Computed values

r2SCAN meta-GGA predicts that ordered Mg0.75Hg0.25O [Pmn2_1, no. 31] has a hole mass (along c) of 0.76 m_e, a hole mass (along a) of 6.6 m_e and a hole mass (along b) of 23 m_e. r2SCAN meta-GGA predicts that Sc2Mn3RhSi4 [P-4m2, no. 115] has a formation energy of -0.69 eV/atom. r2SCAN meta-GGA gives Tl2HfF6 [P-3m1, no. 164] an electrons per atom (filled shells, F 2p) of 5.6 and a band centre from the valence band top (filled shells, F 2p) of -2.40 eV. r2SCAN meta-GGA predicts that Cu6Au5Ge [Immm] has a reflectance (450 nm) of 58 %, a reflectance (550 nm) of 67 %, a reflectance (633 nm) of 76 % and a reflectance (650 nm) of 77 %.